Calculated properties

- AgCuSnSe3 (010) surface [Cm, No. 8], 8.3 Å slab: DFT (PBE) (remark: doubtful: the gap is so narrow that the bands may be crossed or inverted) calculated band gap 0.10 eV
- NaLuO2 [I41/amd], (001) surface, 10.1 Å film: DFT (PBE) valence band maximum below the vacuum level 4.34 eV
- ordered Ga0.5Al0.5As (010) surface [Cm, No. 8], 4.0 Å slab: DFT (PBEsol) electron affinity (EA) 3.79 eV
- ordered TaW0.5Mo0.5C2 [Amm2, No. 38], neutral Ta vacancy (V_{Ta}) (site 1 of 2), 24-atom simulation cell: DFT (PBE) density of states N(E) averaged over approximately EF ± 0.4 eV 0.418 states/eV per atom
- Li2RuSb2 [Cmcm], (010) surface, 21.0 Å film: DFT (PBEsol) density of states N(E) averaged over approximately EF ± 0.2 eV 0.424 states/eV per atom
- MnFeNi2 [P4/mmm, No. 123]: SevenNet-l3i5 (machine-learned potential) Hill shear modulus 60.15 GPa, VRH Young's modulus 159.0 GPa, C11 174.8 GPa, C12 112.6 GPa, C13 145.6 GPa, C33 224.7 GPa
- cubic ZnS, neutral S self-interstitial (S_{i}), 32-atom supercell, Zn-rich conditions: DFT (PBEsol) formation enthalpy 3.98 eV
- CuAl3 [R-3m], (010) surface, 8.4 Å film: DFT (PBEsol) E_vac − EF 4.03 eV
- NiFe [Pmmn]: r2SCAN meta-GGA density of states N(E) averaged over approximately EF ± 0.2 eV 0.717 states/eV per atom, average Fermi velocity 3.461 10⁵ m/s, spin polarization around the Fermi energy -61.92 %, highest spin moment of any atom 2.819 Bohr magnetons; vs observed: Fe0.5Ni0.5 (alloy, Fm-3m): ordered moment = 2.54 μB (single crystal, for Fe, 300 K, disordered, neutron scattering)
- ordered TiSi0.5Ge0.5 [C2/m, No. 12], neutral Ti vacancy (V_{Ti}), 32-atom simulation cell: DFT (PBE) mean outward relaxation of the nearest neighbours around the defect -0.056 Å, largest displacement of a host atom 0.138 Å
- theta-Al2O3 (110) surface, 5.7 Å slab: HSE06@PBE calculated Eg^dir 5.717 eV; vs observed: bulk Al2O3 (α, R-3c): band gap = 8.7 eV (single crystal)
- Cu2Al3 (101) surface [I4/mmm, No. 139], 5.4 Å slab: r2SCAN meta-GGA E_vac − EF 4.35 eV
- Ag5InSn2 [Pmm2, No. 25]: DFT-LDA density of states N(E) averaged over approximately EF ± 0.4 eV 0.309 states/eV per atom
- ordered In0.5Ga0.25Al0.25Sb0.625As0.375 [Pm, No. 6]: DFT (PBE) (remark: doubtful: it includes the strain energy of another functional's geometry) ΔHf -0.15 eV per atom
- chalcopyrite CdGeP2, In on the Cd site (In_{Cd}), 25% In doping: r2SCAN meta-GGA cell length a 5.793 Å, c lattice constant 10.91 Å, ⟨d⟩ from the doped site to its 4 NNs 2.567 Å, per-atom volume change ΔV/V0 1.872 %
- theta-TaN [P-6m2], (11-20) surface, 10.3 Å film: DFT (PBE) mean distance to the closest neighbouring atom 2.172 Å, vertical distance between the film's topmost and bottommost nuclei 8.670 Å, separation of the closest pair of atoms 2.062 Å